Crystal; Symmetry; System; Functional; Modulus of rigidity (Hill average) [GPa]; Hill-averaged Young's modulus [GPa]; Highest phonon frequency at q = 0 for the cell used in the calculation [1/cm]; Energy relative to the P31m ordering [meV/atom]; Hill-averaged Poisson ratio; Longitudinal acoustic velocity (polycrystalline average) [km s⁻¹]
Cu3AlGa2Te6; Cm, monoclinic; Cm order with 40% unlike pairs; PET-MAD-S 1.6 (machine-learned potential); 21.58; 56.64; 347.9; -9.370; 0.312; 3.750